The (001) surface of rubidium tetrathiotungstate (Rb₂WS₄) [Pnma] (Rb-terminated, with 2 S beneath) was studied in r²SCAN+rVV10, where its shift of the outer Rb atoms toward the vacuum, relative to the slab midplane equals -0.04 Å.
Within r²SCAN+rVV10, the (010) surface of CsHg₅Cl₁₁ [C2/m] (terminated by 2 Cl, with 2 Hg beneath) is found to have a shift of the outer Cl atoms toward the vacuum, relative to the slab midplane of 0.00 Å.
Within r²SCAN+rVV10, the (011) surface of α-tin monosulfide [Pnma] (S-terminated, with Sn beneath) is found to have a shift of the outer S atoms toward the vacuum, relative to the slab midplane of -0.27 Å.
The (001) surface of Sr₂IrO₅ [Pnma] (SrO-terminated, with 2 O beneath) was studied in r2SCAN, where its shift of the outer O atoms toward the vacuum, relative to the slab midplane equals -0.05 Å and its shift of the outer Sr atoms toward the vacuum, relative to the slab midplane equals -0.25 Å.